DFT results

[PBEsol+DMFT] W3V2N5 (Cm, #8), v_V⁰ defect (site 1 of 2), cell size N_atoms = 30: maximum PM-phase persistent d-shell moment = 0.158 μ_B, maximum short-time (τ = 0) d-shell moment = 1.709 μ_B
[PBEsol+DMFT] CoTa4P (P4/mcc, #124), C_P defect, site fraction 1/4: maximum PM-phase persistent d-shell moment = 0.102 μ_B, maximum short-time (τ = 0) d-shell moment = 1.452 μ_B
[PBEsol+DMFT] Cu2Li3Ni7 (Pmm2, #25): maximum PM-phase persistent d-shell moment = 0.265 μ_B, maximum short-time (τ = 0) d-shell moment = 1.005 μ_B, ratio of the quasiparticle effective mass to the band mass = 2.048
[PBEsol+DMFT] GaAl3Mn4Ir4Fe4 (P-43m, #215): maximum PM-phase persistent d-shell moment = 2.687 μ_B, maximum short-time (τ = 0) d-shell moment = 3.103 μ_B
[PBEsol+DMFT] (100) RuCaAsF surface (P4/nmm, #129), 12.1 Å thick: maximum PM-phase persistent d-shell moment = 0.174 μ_B, maximum short-time (τ = 0) d-shell moment = 1.476 μ_B, ratio of the quasiparticle effective mass to the band mass = 1.172
[PBEsol+DMFT] TiCu2Al (Fm-3m), V substituting for Ti, 1 in 8: maximum PM-phase persistent d-shell moment = 1.627 μ_B, maximum short-time (τ = 0) d-shell moment = 2.481 μ_B
[PBEsol+DMFT] FeLaCa2O6 (R-3, #148), Mn_Fe defect, site fraction 1/4 (remark: not the ground state): maximum PM-phase persistent d-shell moment = 2.922 μ_B, maximum short-time (τ = 0) d-shell moment = 3.184 μ_B
[PBEsol+DMFT] V2WTaS8 (P-6m2, #187), P_S defect (site 4 of 4), site fraction 1/24: maximum PM-phase persistent d-shell moment = 0.619 μ_B, maximum short-time (τ = 0) d-shell moment = 1.856 μ_B